DFT results

Within PBEsol, Ta6AlGa [Amm2] (remark: doubtful: two programs disagree under PBEsol) is found to have an extinction coefficient at 589 nm of 3.485 and an extinction coefficient at 193 nm of 2.463.

Ag3CuS2 [I41/a] (-0.8% biaxial strain in the (001) plane) was studied in r2SCAN (remark: doubtful), where its extinction coefficient at 589 nm equals 0.526.

AlSn2TaO6 [Fm-3m] was studied in r2SCAN (remark: doubtful), where its extinction coefficient at 589 nm equals 0.004.

Li4CdN2 [C2/m] (-2.4% biaxial strain in the (0001) plane) was studied in MN15-L (remark: doubtful), where its extinction coefficient at 589 nm equals 0.426.

W3MoO12 [I4mm] (+2.4% uniaxial strain along [100]) was studied in LAK (remark: doubtful), where its extinction coefficient at 589 nm equals 0.507.

MoRu5 [Cmmm] was studied in r2SCAN (remark: doubtful: two programs disagree under PBEsol), where its extinction coefficient at 589 nm equals 5.375 and its extinction coefficient at 193 nm equals 2.621.

Nb3WCN2 [Imm2] was studied in r2SCAN (remark: doubtful: two programs disagree under PBEsol), where its extinction coefficient at 589 nm equals 3.679.

Ca3Ga3Sn2VO14 [P321] was studied in PBEsol (remark: doubtful), where its extinction coefficient at 589 nm equals 0.206.

Ca4Al2Ge2AsP [Pm] (on the lattice of Sr4Al2Ge2AsP) was studied in r2SCAN (remark: doubtful), where its extinction coefficient at 589 nm equals 1.384.

Within GW (G₀W₀@r2SCAN), Sr2FeAsO6 [I4/m] (spins alternating (001) planes) is found to have an extinction coefficient at 589 nm of 0.000.

Ag4C4N4Te3S [Pm] (+4.5% biaxial strain in the (001) plane, other dimensions held) was studied in HSE06 (remark: doubtful), where its extinction coefficient at 589 nm equals 0.000.

TaTi2C [Cmmm] was studied in PBEsol (remark: doubtful: two programs disagree under PBEsol), where its extinction coefficient at 589 nm equals 3.031.